Q: What does PBE give for PtSi [P6₃mc, no. 186]?
A: The density is 9.480 g/cm³, the mean distance to the nearest neighbour is 2.344 Å, the lattice constant a is 3.593 Å, the lattice constant c is 6.993 Å and the shortest distance from Pt to another atom is 2.344 Å.
Experiment gives PtSi (orthorhombic, Pnma) a density of 12.4 g/cm³ (298 K).

Q: What does PBEsol give for Ge₂Pb₉C [P3m1, no. 156]?
A: The density is 8.266 g/cm³, the mean distance to the nearest neighbour is 2.693 Å, the lattice constant a is 4.486 Å, the lattice constant c is 23.31 Å and the mean distance from the Pb site to its first shell of neighbours is 2.859 Å.

Q: What does PBE+D3(BJ) give for CuSn₂ZnO₄ [I4mm, no. 107]?
A: The density is 5.529 g/cm³, the mean distance to the nearest neighbour is 2.034 Å, the lattice constant a is 5.458 Å, the lattice constant c is 8.679 Å and the mean distance from the Cu site to its 4 nearest neighbours is 1.950 Å.

Q: What does PBE give for ordered Sc₀.₅Al₀.₂₅Ga₀.₂₅N [Pm, no. 6]?
A: The density is 3.935 g/cm³, the mean distance to the nearest neighbour is 1.976 Å, the lattice constant a is 5.891 Å, the lattice constant b is 3.360 Å, the lattice constant c is 10.35 Å and the β of the conventional cell is 90.32 °.

Q: What does PBEsol give for Pb₃C₂Ge [P3m1, no. 156]?
A: The density is 9.020 g/cm³, the mean distance to the nearest neighbour is 2.426 Å, the lattice constant a is 3.706 Å, the lattice constant c is 22.23 Å and the mean distance from the Pb site to its first shell of neighbours is 2.427 Å.

Q: What does PBEsol give for Heusler MnCo₂Sb [Fm3̄m, no. 225]?
A: The density is 9.390 g/cm³, the mean distance to the nearest neighbour is 2.567 Å, the lattice constant a is 5.928 Å and the mean distance from the Co site to its 8 nearest neighbours is 2.567 Å.

Q: What does r²SCAN give for AuInSe2 [I4/mcm]?
A: The density is 8.300 g/cm³, the mean distance to the nearest neighbour is 2.760 Å, the lattice constant a is 7.530 Å, the lattice constant c is 6.630 Å and the mean distance from the Au site to its 10 nearest neighbours is 3.224 Å.

Task: estimate the PBEsol result for MnFePt2 [P4/mmm] (remark: not the ground state).
Answer: density 15.26 g/cm³, mean distance to the nearest neighbour 2.662 Å, lattice constant a 3.850 Å, lattice constant c 3.677 Å and mean distance from the Pt site to its 12 nearest neighbours 2.682 Å

Q: What does r²SCAN give for Hf4CN3 [C2/m] (C2/m order with 38% unlike pairs)?
A: The density is 13.59 g/cm³, the mean distance to the nearest neighbour is 2.243 Å, the lattice constant a is 10.18 Å, the lattice constant b is 4.534 Å, the lattice constant c is 9.090 Å and the β of the conventional cell is 116.6 °.

Q: What does PBEsol give for WN [C2/m]?
A: The density is 15.30 g/cm³, the mean distance to the nearest neighbour is 2.069 Å, the lattice constant a is 4.088 Å, the lattice constant b is 3.932 Å, the lattice constant c is 5.455 Å and the β of the conventional cell is 101.7 °.
Experimentally, WN (hexagonal, P-6m2) has a density of 15940 kg/m³, or 15.94 g/cm³.

Task: estimate the r²SCAN result for TiInP₂ [P4/mmm, no. 123].
Answer: density 5.048 g/cm³, mean distance to the nearest neighbour 2.596 Å, lattice constant a 3.671 Å, lattice constant c 5.483 Å and mean distance from the Ti site to its 6 nearest neighbours 2.644 Å

Task: estimate the PBEsol result for Ag₆AlSb [Pmm2, no. 25].
Answer: density 9.463 g/cm³, mean distance to the nearest neighbour 2.845 Å, lattice constant a 4.702 Å, lattice constant b 5.877 Å, lattice constant c 5.055 Å and mean distance from the Al site to its 12 nearest neighbours 2.886 Å

Task: estimate the PBEsol result for La3AlO6 [R32].
Answer: density 5.963 g/cm³, mean distance to the nearest neighbour 2.130 Å, lattice constant a 5.895 Å, lattice constant c 29.96 Å and mean distance from the La site to its 6 nearest neighbours 2.422 Å

Q: What does PBE give for YAlO₃ [I4/mcm, no. 140]?
A: The density is 5.284 g/cm³, the mean distance to the nearest neighbour is 1.979 Å, the lattice constant a is 5.250 Å, the lattice constant c is 7.474 Å and the shortest distance from Al to another atom is 1.869 Å.
As measured, YAlO3 (perovskite, Pnma) has a density of 5.37 g/cm³ (single crystal).

Task: estimate the r²SCAN result for Cu3Se2 [P4mm].
Answer: density 6.904 g/cm³, mean distance to the nearest neighbour 2.440 Å, lattice constant a 3.826 Å, lattice constant c 5.727 Å and mean distance from the Se site to its first shell of neighbours 2.546 Å
When Cu3Se2 (umangite, tetragonal, P-421m) is measured, the density is 6.604 g/cm³ (298 K, natural mineral).

Q: What does PBEsol give for B3 ZrC?
A: The density is 5.337 g/cm³, the mean distance to the nearest neighbour is 2.185 Å, the lattice constant a is 5.046 Å and the mean distance from the Zr site to its 4 nearest neighbours is 2.185 Å.
Experimentally, ZrC (cubic, Fm-3m) has a density of 6.56 g/cm³ (theoretical).

Q: What does PBE give for Sn₂CGe [R3m, no. 160]?
A: The density is 5.880 g/cm³, the mean distance to the nearest neighbour is 2.344 Å, the lattice constant a is 3.961 Å, the lattice constant c is 20.08 Å and the mean distance from the Sn site to its first shell of neighbours is 2.331 Å.

Task: estimate the LDA result for HfVSi₂ [Pmn2₁, no. 31].
Answer: density 8.181 g/cm³, mean distance to the nearest neighbour 2.467 Å, lattice constant a 3.654 Å, lattice constant b 6.360 Å, lattice constant c 4.988 Å and mean distance from the Hf site to its 7 nearest neighbours 2.699 Å

Q: What does PBE give for Pt6InAs [P4/mmm]?
A: The density is 17.33 g/cm³, the mean distance to the nearest neighbour is 2.822 Å, the lattice constant a is 4.042 Å, the lattice constant c is 7.976 Å and the mean distance from the As site to its 12 nearest neighbours is 2.826 Å.

Q: What does PBEsol give for Ge₅Sn₇ [Pmm2, no. 25]?
A: The density is 5.595 g/cm³, the mean distance to the nearest neighbour is 2.648 Å, the lattice constant a is 4.367 Å, the lattice constant b is 4.374 Å, the lattice constant c is 18.55 Å and the mean distance from the Sn site to its 4 nearest neighbours is 2.710 Å.

Q: What does PBEsol give for V₆AlSiC₄ [P6̄m2, no. 187]?
A: The density is 5.404 g/cm³, the mean distance to the nearest neighbour is 2.110 Å, the lattice constant a is 2.890 Å, the lattice constant c is 17.37 Å and the mean distance from the V site to its first shell of neighbours is 2.028 Å.

Q: What does PBE give for NaLuAg₈Sb₄ [C2/m, no. 12]?
A: The density is 8.367 g/cm³, the mean distance to the nearest neighbour is 2.898 Å, the lattice constant a is 16.30 Å, the lattice constant b is 4.604 Å, the lattice constant c is 8.506 Å and the β of the conventional cell is 105.7 °.

Q: What does PBEsol give for rock-salt AlSb [Fm3̄m, no. 225]?
A: The density is 5.341 g/cm³, the mean distance to the nearest neighbour is 2.849 Å, the lattice constant a is 5.698 Å and the shortest distance from Al to another atom is 2.849 Å.
In experiments on AlSb (F-43m), the density is 4.26 g/cm³ (300 K).

Task: estimate the PBE result for ordered Hf₀.₇₅Zr₀.₂₅O₂ [P4̄3m, no. 215].
Answer: density 9.402 g/cm³, mean distance to the nearest neighbour 2.099 Å, lattice constant a 5.108 Å and mean distance from the Zr site to its 4 nearest neighbours 2.039 Å

Task: estimate the PBE result for Sr₂PtSeO₆ [I4/m, no. 87].
Answer: density 6.986 g/cm³, mean distance to the nearest neighbour 2.128 Å, lattice constant a 5.612 Å, lattice constant c 8.231 Å and mean distance from the Se site to its 6 nearest neighbours 2.009 Å

Task: estimate the LDA result for ZrNb3Si4 [Pmm2].
Answer: density 6.361 g/cm³, mean distance to the nearest neighbour 2.595 Å, lattice constant a 3.569 Å, lattice constant b 7.578 Å, lattice constant c 4.655 Å and mean distance from the Nb site to its first shell of neighbours 2.823 Å

Task: estimate the PBE result for Pb2Zr2N3I3 [Pmm2].
Answer: density 5.974 g/cm³, mean distance to the nearest neighbour 2.573 Å, lattice constant a 4.810 Å, lattice constant b 14.13 Å, lattice constant c 4.169 Å and mean distance from the I site to its first shell of neighbours 3.510 Å

Q: What does PBEsol give for C₃Si₅ [P3m1, no. 156]?
A: The density is 2.965 g/cm³, the mean distance to the nearest neighbour is 1.887 Å, the lattice constant a is 3.151 Å, the lattice constant c is 11.49 Å and the mean distance from the C site to its 4 nearest neighbours is 1.878 Å.

Task: estimate the r²SCAN+D3(BJ) result for GaB₇N₈ [Imm2, no. 44].
Answer: density 2.746 g/cm³, mean distance to the nearest neighbour 1.477 Å, lattice constant a 2.578 Å, lattice constant b 26.57 Å, lattice constant c 4.546 Å and mean distance from the Ga site to its 3 nearest neighbours 1.648 Å

Q: What does PBE give for GeSn₅O₆ [Cm, no. 8]?
A: The density is 5.767 g/cm³, the mean distance to the nearest neighbour is 2.190 Å, the lattice constant a is 11.36 Å, the lattice constant b is 5.412 Å, the lattice constant c is 7.364 Å and the β of the conventional cell is 104.2 °.

Task: estimate the PBE result for Sr2ZrTiO6 [P4/mmm].
Answer: density 5.063 g/cm³, mean distance to the nearest neighbour 2.157 Å, lattice constant a 4.079 Å, lattice constant c 8.088 Å and mean distance from the Ti site to its 6 nearest neighbours 2.002 Å

Task: estimate the PBEsol result for Al₄TeSeO₂ [Fmm2, no. 42].
Answer: density 3.213 g/cm³, mean distance to the nearest neighbour 2.159 Å, lattice constant a 5.510 Å, lattice constant b 10.45 Å, lattice constant c 12.44 Å and mean distance from the O site to its 2 nearest neighbours 1.807 Å